First-principles data

1. surface reaction Mo(CH2CHCH2)2_ads → Mo(CH2CHCH2)_ads + CH2CHCH2_ads over Mo(110): RPBE//rev-vdW-DF2 intrinsic activation energy of the surface step, from the adsorbed reactant 0.85 eV
2. Ru(CO)2(ads) → Ru(CO)(ads) + CO(ads) on N-covered Ru(0001), initial N coverage 3.9 atoms nm⁻², slab area 1.02 × 10⁻¹⁴ cm² per cell: optB88-vdW//rev-vdW-DF2 (remark: the same calculation in rev-vdW-DF2 missed its lab check on clean surfaces' barriers; the barrier may be too high, as the path starts above the reactants' lowest state; the search may have missed a lower arrangement of the layer) intrinsic activation energy of the surface step, from the adsorbed reactant 0.65 eV, Ea of the reverse step, with the products adsorbed apart as the reference 0.41 eV, ΔΔE_TS (covered − clean, each vs. gas phase) 0.66 eV